At the r2SCAN+rVV10 level, Ba₃As₄ (space group Fdd2, #43) shows a theoretical density of 5.16 g cm⁻³, an E_hull (compound itself excluded from the hull) of -26 meV atom⁻¹ and a cohesion energy of 3.92 eV atom⁻¹.
According to r2SCAN+U, Ca₂Mo₃O₈ (space group P1̄, #2) has a theoretical density of 4.72 g cm⁻³ and an E_hull (compound itself excluded from the hull) of 46 meV atom⁻¹.
According to r2SCAN, Ac₃S₄ (space group Cmmm, #65) has a theoretical density of 5.86 g cm⁻³, an E_hull (compound itself excluded from the hull) of 127 meV atom⁻¹, a cohesion energy of 5.54 eV atom⁻¹ and a DOS(E_F) of 0.30 per eV per atom.
At the r2SCAN+rVV10 level, CdGa₄As₄S (space group Cm, #8) shows a theoretical density of 5.23 g cm⁻³, an E_hull (compound itself excluded from the hull) of 23 meV atom⁻¹ and a cohesion energy of 3.36 eV atom⁻¹.
At the r2SCAN+rVV10 level, Y₃BiTe₃ (space group P2₁/m, #11) shows a theoretical density of 5.98 g cm⁻³, an E_hull (compound itself excluded from the hull) of 47 meV atom⁻¹, a cohesion energy of 4.78 eV atom⁻¹ and a DOS(E_F) of 0.038 per eV per atom.
According to r2SCAN+rVV10, SrMgIn₂ (space group Pnma, #62) has a theoretical density of 5.16 g cm⁻³, an E_hull (compound itself excluded from the hull) of 20 meV atom⁻¹, a cohesion energy of 2.71 eV atom⁻¹ and a DOS(E_F) of 0.31 per eV per atom.
At the r2SCAN+rVV10 level, AgSn₂Se₃ (space group C2/m, #12) shows a theoretical density of 6.71 g cm⁻³, a cohesion energy of 3.40 eV atom⁻¹ and a DOS(E_F) of 0.417 per eV per atom.
At the r2SCAN level, SnV₄O₁₂ (space group C2, #5) shows a theoretical density of 3.41 g cm⁻³, an E_hull (compound itself excluded from the hull) of 38 meV atom⁻¹ and a cohesion energy of 5.63 eV atom⁻¹.
At the r2SCAN level, Sc₂ZnN (space group P6₃/mmc, #194) shows a theoretical density of 4.44 g cm⁻³, an E_hull (compound itself excluded from the hull) of 164 meV atom⁻¹ and a DOS(E_F) of 0.60 per eV per atom.
At the r2SCAN+rVV10 level, CaCuN (space group P4/mmm, #123) shows a theoretical density of 4.30 g cm⁻³, an E_hull (compound itself excluded from the hull) of 90 meV atom⁻¹ and a cohesion energy of 4.31 eV atom⁻¹.
At the r2SCAN level, Ti6RhGa5 (space group Immm) shows a theoretical density of 6.65 g cm⁻³, an E_hull (compound itself excluded from the hull) of 25 meV atom⁻¹, a cohesion energy of 4.55 eV atom⁻¹ and a DOS(E_F) of 0.63 per eV per atom.
At the r2SCAN level, monoclinic Ga₂O₃ shows a theoretical density of 5.93 g cm⁻³ and a cohesion energy of 4.93 eV atom⁻¹. In experiments on Ga2O3 (C2/m), the density is 5.96 g/cm³ (β) and the cohesive energy is 4.94 eV per atom (heats of formation).
According to r2SCAN+rVV10, ordered CuGa₀.₅Al₀.₅Te₂ (space group I4̄, #82) has a theoretical density of 5.64 g cm⁻³, an E_hull (compound itself excluded from the hull) of 1 meV atom⁻¹ and a cohesion energy of 3.47 eV atom⁻¹.
At the r2SCAN level, Li2Ni2Si (space group R-3m) shows a theoretical density of 4.73 g cm⁻³, an E_hull (compound itself excluded from the hull) of 49 meV atom⁻¹, a cohesion energy of 3.76 eV atom⁻¹ and a DOS(E_F) of 0.38 per eV per atom.
According to r2SCAN, MgZnSnO₄ (space group Imma, #74) has a theoretical density of 5.64 g cm⁻³, an E_hull (compound itself excluded from the hull) of -8 meV atom⁻¹ and a cohesion energy of 4.68 eV atom⁻¹.
According to r2SCAN+rVV10, Y4HgTe3 (space group R-3m) has a theoretical density of 6.79 g cm⁻³, an E_hull (compound itself excluded from the hull) of 41 meV atom⁻¹, a cohesion energy of 4.51 eV atom⁻¹ and a DOS(E_F) of 0.52 per eV per atom.